As4 Fe1 O1 Y4 (No. 115)
functional: r2SCAN+rVV10
density: 5.61 g/cm³
energy above competing phases: 137 meV/atom
cohesive energy: 5.49 eV/atom
states at Fermi level: 0.22 per eV per atom

Ag1 F7 Sr2 (No. 2)
functional: r2SCAN
density: 4.17 g/cm³
energy above competing phases: 43 meV/atom
cohesive energy: 4.25 eV/atom